- Au4In3SbO8 in R-3m: SevenNet-0 (machine-learned potential) shear modulus (Hill average) 21.54 GPa, Young's modulus (Hill average) 60.42 GPa, elastic constant C11 129.7 GPa, elastic constant C12 67.37 GPa, elastic constant C13 88.40 GPa, elastic constant C33 228.6 GPa
- ScFe4As2 in P42/mnm, (100) surface, 10.4 Å film: DFT (r2SCAN) density of states within about 0.2 eV of the Fermi level 0.545 states/eV per atom, spin polarisation near the Fermi level -41.90 %, largest spin moment on one atom 3.031 μB
- Co4PdNi in Amm2, (010) surface, 7.6 Å film: DFT-PBEsol net magnetic moment 1.4 μB per atom
- CrB-type ScSi in Cmcm, orthorhombic, (100) slab, thickness t = 5.9 Å: DFT (r2SCAN) surface energy 2.0 J/m²
- γ-MoC in P-6m2, hexagonal, Al substitutional on Mo (AlMo), 1 out of 18: DFT (r2SCAN) lattice constant a 2.916 Å, lattice constant c 2.809 Å, mean distance from the doped site to its 6 nearest neighbours 2.242 Å, change in volume per atom -0.019 %
- Ti3WO8 in Pmm2, orthorhombic: r2SCAN+rVV10 density of states within about 0.4 eV of the Fermi level 0.352 states/eV per atom, spin polarisation near the Fermi level 37.70 %, largest spin moment on one atom 0.535 μB
- Zr2Al4C5 in R-3m, rhombohedral, N substitutional on C (NC) (next to 5 Al), 1 out of 15: DFT-PBEsol density of states within about 0.4 eV of the Fermi level 0.115 states/eV per atom
- InGa5Se2S4 in Cm: TASK calculated smallest direct gap 2.485 eV